| crystal | space group | functional | calculated band-gap energy [eV] |
|---|---|---|---|
| LiAgO | I4/mmm | HSE | 2.4 |
| MgI2 | R-3m, no. 166 | r2SCAN+rVV10 | 4.0 |